Simulation summary

Sr3LaSi8 (space group P-4m2) by DFT-r2SCAN → crystallographic density D_x 3.84 g cm⁻³, decomposition energy (negative if stable) 3 meV/atom, cohesive energy E_c 4.38 eV per atom, electronic DOS g(E_F) 0.26 per eV per atom
BaMn6O12 (space group C2/m) by r2SCAN+U → crystallographic density D_x 5.17 g cm⁻³, decomposition energy (negative if stable) -4 meV/atom
La5RuTe4 (space group I4/m) by DFT-HSE06 → crystallographic density D_x 6.54 g cm⁻³
Er2Rh3Si (space group R-3m) by DFT-r2SCAN → crystallographic density D_x 11.05 g cm⁻³, electronic DOS g(E_F) 0.49 per eV per atom
TlSn4S8 (space group C2/m) by r2SCAN+rVV10 → crystallographic density D_x 4.28 g cm⁻³, decomposition energy (negative if stable) 41 meV/atom, cohesive energy E_c 3.62 eV per atom, electronic DOS g(E_F) 0.23 per eV per atom
AgCd2InS4 (space group Pmn21) by r2SCAN+rVV10 → crystallographic density D_x 4.84 g cm⁻³, decomposition energy (negative if stable) 4 meV/atom, cohesive energy E_c 3.27 eV per atom
TiNbO4 (space group Cmmm) by DFT-r2SCAN → crystallographic density D_x 5.08 g cm⁻³, decomposition energy (negative if stable) 20 meV/atom, cohesive energy E_c 6.79 eV per atom, electronic DOS g(E_F) 0.36 per eV per atom
Sr2CuTeO6 (space group I4/m) by DFT-r2SCAN → crystallographic density D_x 6.13 g cm⁻³, decomposition energy (negative if stable) -3 meV/atom, cohesive energy E_c 4.70 eV per atom
ZnBeGe2N4 (space group Pc) by DFT-r2SCAN → crystallographic density D_x 5.59 g cm⁻³, decomposition energy (negative if stable) 23 meV/atom, cohesive energy E_c 4.55 eV per atom
ilmenite-type LiNbO3 (space group R-3) by DFT-r2SCAN → crystallographic density D_x 4.41 g cm⁻³, cohesive energy E_c 6.07 eV per atom [lab value: LiNbO3 (R3c): density 4.7 g/cm³ (single crystal, Li-deficient)]
RhSbS (space group P213) by DFT-r2SCAN → crystallographic density D_x 7.62 g cm⁻³, decomposition energy (negative if stable) -129 meV/atom, cohesive energy E_c 4.30 eV per atom [lab value: density 7.79 g/cm³ (pyrite type, 298 K, ordered, X-ray density)]
Hf3Ga2 (space group P4/mbm) by DFT-r2SCAN → crystallographic density D_x 11.72 g cm⁻³, decomposition energy (negative if stable) 15 meV/atom, cohesive energy E_c 5.47 eV per atom, electronic DOS g(E_F) 0.92 per eV per atom